C2 Hf3 N1 (P-3m1), dilute Sc dopant
functional: r2SCAN
E_sol(Sc): -2.36 eV
ΔH_sol(Sc) at saturation: 0.35 eV
Sc-induced volume change per dopant atom: -0.3 Å³

MgZr2N (R-3m), dilute Sc solute
functional: r2SCAN
E_sol(Sc): -0.54 eV
ΔH_sol(Sc) at saturation: 0.01 eV
Sc-induced volume change per dopant atom: -1.0 Å³

ε-Fe2N-type W2C, dilute Sc dopant
functional: PBEsol
E_sol(Sc): -1.41 eV
ΔH_sol(Sc) at saturation: -0.40 eV
Sc-induced volume change per dopant atom: 2.5 Å³

C1 Ga1 Zr2 (P6_3/mmc), dilute Sc dopant
functional: r2SCAN
E_sol(Sc): -0.52 eV
ΔH_sol(Sc) at saturation: 0.32 eV
Sc-induced volume change per dopant atom: 0.8 Å³

Hf4ZrC5 (I4/m), dilute Sc solute
functional: r2SCAN
E_sol(Sc): -1.13 eV
ΔH_sol(Sc) at saturation: 0.07 eV
Sc-induced volume change per dopant atom: -0.9 Å³

C1 Ga1 Ti3 (Cmcm), dilute Sc dopant
functional: PBEsol
E_sol(Sc): 0.05 eV
ΔH_sol(Sc) at saturation: 0.38 eV
Sc-induced volume change per dopant atom: 4.6 Å³

Hf5 Mg1 N6 (C2/m), dilute Sc dopant
functional: r2SCAN
E_sol(Sc): -2.98 eV
ΔH_sol(Sc) at saturation: -0.13 eV
Sc-induced volume change per dopant atom: 1.8 Å³

Co1 Ru1 (Pmma), dilute Sc dopant
functional: r2SCAN
E_sol(Sc): -0.71 eV
ΔH_sol(Sc) at saturation: 0.50 eV
Sc-induced volume change per dopant atom: 5.0 Å³